Calculations on the H–Al complex (H_i–Al_Hf) in polar orthorhombic HfO2 (space group Pca2_1) (charge -1, spin 1/2, about C1 symmetry, nucleus: O with 4 Hf at 2.10 to 2.27 Å, 2.27 Å from the atom with the most spin) with DD-PBE0 on HSE06 geometries (remark: this charge is never the stable one; the electron may be partly the host's own; the sign means little, as η is near 1) yield a ¹⁷O quadrupole coupling constant of 1.09 MHz. Calculations on the Si–N complex (Si_Al–N_O) in α-Al2O3 (charge -1, spin 1/2, about C1 symmetry, nucleus: O with 1 Si at 1.76 Å and 3 Al at 1.88 to 2.07 Å, 1.76 Å from the atom with the most spin, mean of 2 alike) with DFT-HSE06 (remark: this charge is never the stable one; the sign means little, as η is near 1) yield a ¹⁷O quadrupole coupling constant of 2.65 MHz and an EFG asymmetry parameter η of 0.94.